Compound	Space group	experiment	Functional	Bandgap calculated with spin–orbit coupling (SOC) [eV]
tetragonal Ca2Ge3NbPt4	#115	-	DFT (r2SCAN)	0.00
IrBi2	Pnnm	IrBi2 (monoclinic, P21/c): band gap = 0 eV (a metal, no gap)	r2SCAN+rVV10	0.00
monoclinic AgSn3Sr2	#8	-	DFT (r2SCAN)	0.00
Hg2TeSe	I-42d	-	hybrid DFT (HSE06)	0.00
monoclinic AsCo2Hf4P	#6	-	DFT (r2SCAN)	0.00
tetragonal RhTaV	#99	-	DFT (r2SCAN)	0.00
rhombohedral K4N8U3Zn	#166	-	hybrid DFT (HSE06)	2.14
monoclinic Ag7F12Pb	#8	-	DFT (r2SCAN)	0.00
Pd9Ga2Sn	P4/mmm	-	DFT (r2SCAN)	0.00
rhombohedral BiCuIn4Se8	#160	-	r2SCAN+rVV10	0.00
trigonal MgO6OsPb	#149	-	hybrid DFT (HSE06)	0.00
monoclinic Os3Ru3W2	#6	-	DFT (r2SCAN)	0.00